Simulation summary

Q: What does DFT (r2SCAN) give for Sc3Pd2Au2 intermetallic [No. 12]?
A: The hyperbolic bandwidth is 0.00 eV and the average interband ε₂ between 800 and 2500 nm is 37.

Q: What does DFT (r2SCAN) give for MgMn2Pd3 intermetallic [No. 10]?
A: The density of electronic states at ε_F is 0.19 per eV per atom.

Q: What does DFT (r2SCAN) give for LiNd2IrO6 [P21/c]?
A: The compression modulus is 123 GPa.

Q: What does DFT (r2SCAN) give for LuCd3 intermetallic [No. 63]?
A: The maximum ρλ over the transport axes is 25.3 ×10⁻¹⁶ Ω m².